Simulation summary

PBEsol predicts that Sc2ZnSiO6 in R3 has a θ_D^el of 603.0 K.
PBEsol predicts that Cu2HgSnS2TeSe in Cm has a N(E) within ~0.4 eV of E_F of 0.159 states/eV per atom, a frequency of the highest optical mode at Γ in the computed cell of 293.2 1/cm and a mixing enthalpy with respect to Fmm2 Cu2HgSnS2Se2 and Fmm2 Cu2HgSnS2Te2 of 1.152 meV/atom.
PBEsol+U gives titanium orthosilicate in I-4m2 (remark: doubtful) a harmonic mean of the directional hole effective masses of 3.527 mₑ.
r2SCAN gives IrAg2CuAl4 in P3m1 a N(E) within ~0.2 eV of E_F of 0.223 states/eV per atom.
PBEsol predicts that AlBAs2 in R3m (P = 10 GPa) (remark: without LO-TO splitting) has a highest Γ-point phonon frequency of 702 1/cm.
r2SCAN gives Cu2CdSiTeS3 in Cm a mean atomic volume of 21.1 Å³ per atom.
DD-RSH-CAM gives Pt2IBr3 in P1 (biaxially strained by -3% in the (001) plane) a theoretical VBM–CBM gap of 2.87 eV.
AM05 gives Mg3Sc2Ru in P4/mmm a formation enthalpy of -0.26 eV per atom.
HSE06 predicts that Cd3Zn3S2Se4 in Cm has a theoretical smallest valence-to-conduction band gap at the same k-point of 2.032 eV.
PBEsol predicts that Ca5NbO6 in C2/m (-1.2% uniaxial strain parallel to [100]) (remark: without LO-TO splitting) has a highest Γ-point phonon frequency of 438 1/cm.
PBEsol+DMFT predicts that LiTiTe2 in P-3m1 has a largest local d moment surviving at long times in the paramagnet of 0.580 Bohr magnetons, a maximum equal-time d-shell moment of 1.670 Bohr magnetons and an effective mass enhancement of 1.574.
SCAN predicts that ZrTaNbSi6 in P2 has a formation enthalpy of -0.48 eV per atom.
r²SCAN+SOC predicts that Ta3MoGa2C2 in P3m1 has a formation enthalpy of -0.49 eV per atom.
SevenNet-l3i5 (machine-learned potential) predicts that Ni6AgSb in P-6m2 (at the lattice parameters of Ni6InSb) (remark: without LO-TO splitting) has a highest Γ-point phonon frequency of 254 1/cm.
PET-OMAD-S (machine-learned potential) predicts that TaCuGa2 in P4/mmm has a mean atomic volume of 14.4 Å³ per atom.
PET-OMat-S (machine-learned potential) gives Ba4SrTe5 in I4/mmm a G_H of 16.64 GPa, a Young's modulus E in the Hill approximation of 41.77 GPa, a C11 of 49.42 GPa, a C12 of 26.61 GPa, a C13 of 9.29 GPa and a C33 of 66.56 GPa.
SG4 gives Ti3SiC in Pm-3m (remark: without LO-TO splitting) a highest Γ-point phonon frequency of 728 1/cm.
r²SCAN+rVV10 predicts that GeSb2Se4 in R-3m (-2.25% uniaxial strain along [0001], other dimensions held) (remark: without LO-TO splitting) has a highest Γ-point phonon frequency of 211 1/cm.
r2SCAN gives Fe4HfSi3 in P4/mmm (biaxially strained by -2% in the (001) plane) (remark: without LO-TO splitting) a highest Γ-point phonon frequency of 454 1/cm.
r²SCAN+SOC predicts that CoPtH6 in R-3 has a N(E) within ~0.2 eV of E_F of 0.075 states/eV per atom, a maximum local spin moment of 1.029 Bohr magnetons and a largest orbital moment magnitude on any atom of 0.019 Bohr magnetons.
PET-MAD-S 1.6+D3(BJ) (machine-learned potential) gives Se2Br in C2/m (at the lattice parameters of Se2Cl) (remark: without LO-TO splitting) a highest Γ-point phonon frequency of 251 1/cm.
r2SCAN predicts that TaAu2 in P63/mmc has a formation enthalpy of 0.13 eV per atom.
LDA predicts that Sn2GeSi in P-4m2 (P = 8 GPa) (remark: doubtful: the gap is so narrow that the bands may be crossed or inverted) has a theoretical smallest valence-to-conduction band gap at the same k-point of 0.274 eV.
SevenNet-0 (machine-learned potential) predicts that InB3P3Sb in P3m1 has a C44 of 22.70 GPa, a Poisson's ratio ν_H in the Hill approximation of 0.343, an empirically predicted hardness H_V of 4.481 GPa, an aggregate compressional wave velocity V_P of 5.153 km s⁻¹, a transverse elastic wave velocity in the polycrystal of 2.522 km s⁻¹ and a θ_D^el of 334.0 K.
r2SCAN predicts that Bi2GeO5 in Cmc21 (biaxially strained by +1% in the (001) plane) has an E_strained − E_unstrained of 1.620 meV/atom and an avg. in-plane stress (+ = tension) of 1.746 GPa.
PBEsol gives NbW3 in Immm (P = 6 GPa) a frequency of the lowest Γ-point optical mode (negative values denote imaginary frequencies) of 156.7 1/cm.
r2SCAN predicts that MgCd4S2Se3 in Imm2 (biaxially strained by -3% in the (001) plane) has an E_strained − E_unstrained of 7.208 meV/atom and an avg. in-plane stress (+ = tension) of -1.477 GPa.
PET-OMat-S+D3(BJ) (machine-learned potential) predicts that CdHg3Zn4Se8 in P3m1 has a formation enthalpy of -0.42 eV per atom.
PBEsol gives WPtAg in P4/nmm (remark: without LO-TO splitting) a highest Γ-point phonon frequency of 220 1/cm.
PBEsol+U gives La2CrMoO8 in C2 a maximum local spin moment of 1.980 Bohr magnetons.
GLLB-SC predicts that BaMg3Te4 in P63/mmc has an electron effective mass of 0.38 mₑ.
r2SCAN gives PtPdAgSb in F-43m a unit cell dimension a of 6.510 Å, a ρ of 12.79 g/cm3 and an average nearest-neighbor distance ⟨d_NN⟩ of 2.819 Å.